DFT results

- AlN(0001)-(2×2):H with N adatoms, neutral B atom on Al's site, 1.00 nm² cell: rev-vdW-DF2//r2SCAN+rVV10 (remark: r2SCAN+rVV10 missed its lab check) covered-site surface segregation energy relative to the fifth atomic layer (negative if favorable) -0.89 eV
- interstitial H in amorphous In-Sn oxide (In:Sn = 5:1): HISS (remark: a learned potential made the glass; not checked against measurements; some of its traps are shallow in r2SCAN, and may ionise in a larger cell) σ of ε(+1/-1) over sites 0.31 eV, σ of ε(+1/-1) over sites, after any downhill hop at each charge 0.32 eV
- 2H-WS2 (P63/mmc) with Cl on 1.56% of the S sites (5.7×10²⁰ cm⁻³), bulk layered crystal, periodic array of neutral dopants, at the undoped r2SCAN+rVV10 lattice, site symmetry m, no spin-orbit coupling: LAK on r2SCAN+rVV10 geometries (remark: not checked against measurements; another form is close in energy, and other methods may prefer it) E_C at 0.25 of K→H minus E_CBM (undoped host) 0.163 eV, Δ(E_valley − E_CBM) on doping for the conduction valley at fraction 0.25 from K toward H 0.035 eV
- surface reaction MoI4* + SiCl3* ⟶ MoI3* + SiCl3I* on the Si-terminated Mo5Si3(110) slab: harmonic transition-state theory on r2SCAN+rVV10//rev-vdW-DF2 (remark: the same calculation in rev-vdW-DF2 missed its lab check on barriers; only an estimate, as no saddle converged) lg(k_f/s⁻¹) at 200 °C, site-normalised, unit coverages -16.3, lg(k_f/s⁻¹) at 300 °C, site-normalised, unit coverages -10.9, lg(k_f/s⁻¹) at 400 °C, site-normalised, unit coverages -7.1, 300 °C reverse rate constant per site at unit coverages, log10(k/s⁻¹) -16.5
- amorphous In-Ga-Zn-O (In:Ga:Zn = 1:3:2), O atom (bonded to 1 In, 1 Ga and 2 Zn; 3.57 Å from the defect) at an O vacancy holding one H (charge -1; as H on metal; the missing O was bonded to 2 Ga and 1 Zn; nearest metals Ga at 1.6 Å, Zn at 1.7 Å, Ga at 1.9 Å, Ga at 2.9 Å and Zn at 3.4 Å): HSE06 on r2SCAN geometries (remark: such values missed their lab check; a learned potential made the glass; it may ionize in a larger cell; metals trap two of the electrons, and in HSE06 such forms are almost never as stable as charge +1) ¹⁷O quadrupolar coupling constant C_Q 3.19 MHz
- low-density amorphous InGaZnO4 (5.24 g/cm³), In atom (bonded to 5 O; 3.61 Å from the defect) at an O vacancy with one H 2.8 Å away (charge -1; as H on metal; the missing O was bonded to 2 Ga and 2 Zn; the metals nearest to the vacant site are Ga at 1.5 Å, Ga at 1.6 Å, Zn at 2.5 Å, Zn at 2.8 Å and Ga at 3.6 Å): HSE06 on r2SCAN geometries (remark: such values missed their lab check, which had only other elements; a learned potential made the glass; metals trap two of the electrons, and in HSE06 such forms are almost never as stable as charge +1; the sign means little, as η is near 1) QCC C_Q for In-115 149 MHz
- interstitial H near the interface of SiO2 on Si0.5Ge0.5(001) strained to Si, 0.6 Å into the amorphous SiO2 from interface 1, bonded to 1 Si at charge +1, bonded to 1 Si at charge -1, Fermi level at the VBM of Si0.5Ge0.5, against H2 molecules: r2SCAN meta-GGA (remark: one site in one model; includes a wider rearrangement of the stack; not checked against measurements) formation energy of the defect with charge q = +1 0.10 eV
- zincblende GeSi, tungsten at the germanium position, ordered model, charge -2: DFT (PBEsol) (remark: from a small supercell, whose images affect the defect strongly) separation between the tungsten atom and each of its 4 nearest silicon atoms 2.37 Å, stretching force constant between tungsten and each of its 4 nearest silicon atoms 12.3 eV/Å²